DFT results

HSE06 on r2SCAN geometries gives an In atom (neighbours O at 2.02, 2.06, 2.06 and 2.11 Å; nearest metal Zn at 3.26 Å; 4.72 Å from the defect) at an O vacancy holding one H (charge 0; as H on metal; the missing O was bonded to 2 In and 1 Ga; nearest metals Ga at 1.8 Å, In at 2.2 Å, In at 2.4 Å, Ga at 3.3 Å and Zn at 3.3 Å) in amorphous InGaZnO4 with a low mass density of 4.75 g cm⁻³ (remark: a learned potential made the glass; it may ionize in a larger cell; this form is never the stable one in HSE06) a s contribution to the local spin moment in the PAW sphere of 0.008 electrons, an α minus β p-electron population in the atom's PAW sphere of 0.003 electrons and a nd↑ − nd↓ in the atom's PAW sphere of 0.001 electrons.